Computed values

crystal  system  functional  remark  ΔE vs. bulk rutile (P42/mnm) [meV per cation]  energy of the bulk counterpart above bulk rutile (P42/mnm) [meV per cation]
self-supporting (101)-cut sheet of tetragonal anatase (I41/amd) TiO2 made up of 2 layers of cations  without adsorbed species  r2SCAN+rVV10  not checked against measurements; these methods wrongly put other TiO2 phases below rutile  462.1  -4.3